Simulation summary

When orthorhombic Ni10ScLa (#47) is calculated with r2SCAN, the Ni–Ni nearest-neighbor distance is 2.36 Å, the d_NN(Sc–Ni) is 2.67 Å and the d_NN(La–Ni) is 2.85 Å.

We ran r2SCAN on hexagonal Ga6PdGe2 (#189) and found that its ΔE_f is -0.01 eV per atom.

When tetragonal AuPt2Y2 (#127) is calculated with r2SCAN, the 450 nm reflectance is 47 %, the 550 nm reflectance is 45 %, the 633 nm reflectance is 48 % and the 650 nm reflectance is 49 %.

When hexagonal InFe3Ge2 (#191) is calculated with r2SCAN, the largest on-site spin moment (sphere-integrated) is 2.34 Bohr magnetons.